Simulation summary

Compound	Space group	Case	Theory	Result
AgIn3Sn2S8	R3m, No. 160	-	r2SCAN meta-GGA	DOS(E_F) (with SOC) 0.05 per eV per atom
CsCuMnSe3	P21/m	-	HSE06 hybrid DFT	calculated energy gap 0.00 eV
Rb2HI	R-3m, No. 166	-	r2SCAN+rVV10	m_h (∥ ab) 5.9 m_0; hole effective mass along the c axis 32 m_0
Ba2CaF8	Cm	-	r2SCAN meta-GGA	elastic constant C11 95.7 GPa; elastic constant C12 41.1 GPa; elastic constant C13 35.1 GPa; elastic constant C22 87.1 GPa; elastic constant C23 31.7 GPa; elastic constant C33 109 GPa
Gd2RuB6	Pbam, No. 55	-	r2SCAN meta-GGA	resistivity–mean free path product along the worst axis 125 ×10⁻¹⁶ Ω m²; transport spin polarization P_t 49 %
UCo2Ge2	I4/mmm, No. 139	-	r2SCAN meta-GGA	magnetisation μ_0M 0.042 T; spin polarisation P(E_F) 11 %
Sr2TiO3F2	P4/nmm, No. 129	-	r2SCAN shifted to the HSE06 gap	energy at which direct absorption first reaches 1 per micrometre 4.71 eV; calculated absorption edge offset above E_g 0.75 eV; energy at which direct absorption first reaches 10 per micrometre 4.76 eV; direct absorption coefficient at 589 nm 0.00 per μm; ideal PCE at 0.5 μm absorber thickness (direct transitions only) 0.0 %
Sr6IrGa	Amm2	193Ir Mössbauer spectrum	r2SCAN meta-GGA	Ir isomer shift δ (vs. Ir metal) 1.64 mm/s
NiFeCrO4	P21	-	r2SCAN+U	occupation n_2p per O atom 5.2; mean energy of the filled oxygen 2p states measured from the valence band edge -3.65 eV
CrCoIr3	P-1, No. 2	-	r2SCAN meta-GGA	magnitude of the Co quadrupole coupling constant 31.6 MHz; frequency of the uppermost Co NQR line 6.74 MHz
LiAsTe2	Cc, No. 9	-	r2SCAN+rVV10	occupation n_4s per As atom 1.8; mean energy of the filled arsenic 4s states measured from the valence band edge -10.88 eV; occupation n_4p per As atom 3.1; mean energy of the filled arsenic 4p states measured from the valence band edge -3.75 eV; occupation n_5s per Te atom 1.8; mean energy of the filled tellurium 5s states measured from the valence band edge -10.63 eV
CaV4O6	P2_1/m, No. 11	-	r2SCAN+U	EFG V_zz (Ca) 2.81 ×10²¹ V/m²; EFG asymmetry parameter η at the Ca site 0.37; magnitude of the Ca quadrupole coupling constant 2.78 MHz; frequency of the uppermost Ca NQR line 0.586 MHz
full-Heusler Ru2CrAl	Fm-3m, No. 225	-	r2SCAN meta-GGA	cell volume per atom 13.1 Å3/atom
LaRhPtP	P4/nmm, No. 129	-	r2SCAN meta-GGA	mean La Bader volume 19.4 Å3; mean Rh Bader volume 16.2 Å3; mean Pt Bader volume 26.1 Å3; mean P Bader volume 15.1 Å3
ScMoCr4	F-43m, No. 216	-	r2SCAN meta-GGA	real part ε_1 of the complex permittivity for 633 nm light -1.2; ε_2 at 633 nm 52
C11H12N2O2	P-1, No. 2	-	r2SCAN+rVV10	electron DOS effective mass 6.1 m_0; effective density of states in the conduction band at room temperature 3.7e+20 cm^-3; energy offset of the second conduction band from the first 0.11 eV; hole mass 4.7 m_0; DOS effective mass m*_DOS (holes) 7.8 m_0; hole effective density of states (Nv) at room temperature 5.5e+20 cm^-3
RbMgScCl6	P-31c, No. 163	-	r2SCAN+rVV10	VB1–VB2 splitting 0.00 eV
FeBrF3	P2_1, No. 4	-	HSE06 hybrid DFT	calculated energy gap 0.00 eV
Sc4AgGa2Al	R-3m, No. 166	-	r2SCAN meta-GGA	EFG V_zz (Ag) 0.57 ×10²¹ V/m²; EFG asymmetry parameter η at the Ag site 0.00; EFG V_zz (Ga) 0.66 ×10²¹ V/m²; EFG asymmetry parameter η at the Ga site 0.00; magnitude of the Ga quadrupole coupling constant 2.74 MHz; frequency of the uppermost Ga NQR line 1.37 MHz
CaCuScS3	Cmcm, No. 63	-	r2SCAN meta-GGA	distance between the nearest copper and sulfur atoms 2.28 Å; distance between the nearest scandium and sulfur atoms 2.60 Å; distance between the nearest calcium and sulfur atoms 2.83 Å
TlPuVCl6	P-31c, No. 163	-	HSE06 hybrid DFT	max. abs. magnetic moment per Pu atom (within atomic spheres) 4.72 Bohr magnetons; max. abs. magnetic moment per V atom (within atomic spheres) 2.50 Bohr magnetons
RbAgMnBr6	P312, No. 149	-	r2SCAN+U+rVV10	VBM offset between the two spin channels 0.17 eV; E_CBM(opposite spin) − E_CBM 3.94 eV
AgBi2O3F	P21/m	-	r2SCAN+rVV10	shear modulus 24.4 GPa; Young's modulus of elasticity 64.6 GPa; Poisson's ratio σ 0.33; density 8.77 g/cm^3; hydrostatic bulk modulus 59.4 GPa; universal anisotropy factor A_U 1.6
K2P	R-3m, No. 166	-	r2SCAN+rVV10	first-neighbor distance r(P–P) 2.31 Å; distance between the nearest potassium and phosphorus atoms 3.11 Å
Ga3AlSb4	P-43m, No. 215	-	r2SCAN+rVV10	⟨q_Bader⟩(Ga) 0.38 e; ⟨q_Bader⟩(Al) 1.80 e; ⟨q_Bader⟩(Sb) -0.74 e
C7H12INO	P-1, No. 2	-	r2SCAN+rVV10	heat of formation -0.22 eV/atom
Co2AgZn9	P4/mmm	-	r2SCAN meta-GGA	Drude plasma frequency 2.77 eV; RMS Fermi velocity 3.82 ×10⁵ m/s; λ × ρ_0 28.2 ×10⁻¹⁶ Ω m²; ω_p,min 2.20 eV; maximum plasma frequency 3.02 eV; resistivity–mean free path product along the best axis 24.7 ×10⁻¹⁶ Ω m²
C8H16HgN6S2	C2/c	-	r2SCAN+rVV10	occupation n_1s per H atom 0.6; mean energy of the filled hydrogen 1s states measured from the valence band edge -5.42 eV; occupation n_3p per S atom 4.5; mean energy of the filled sulfur 3p states measured from the valence band edge -1.28 eV
Ca4Au5Ga3	Cm, No. 8	-	r2SCAN meta-GGA	DOS(E_F) (with SOC) 0.40 per eV per atom
Zr2AlSb3	P-4m2, No. 115	-	r2SCAN meta-GGA	distance between the nearest aluminum and antimony atoms 2.78 Å; distance between the nearest zirconium and antimony atoms 2.98 Å
Ba3AuIn2	C2/c	-	r2SCAN meta-GGA	mean Ba Bader volume 34.1 Å3; mean Au Bader volume 41.3 Å3; mean In Bader volume 44.7 Å3
CsHgPO4	Pnma	-	r2SCAN meta-GGA	⟨q_Bader⟩(Cs) 0.90 e; ⟨q_Bader⟩(Hg) 1.12 e; ⟨q_Bader⟩(P) 3.84 e; ⟨q_Bader⟩(O) -1.46 e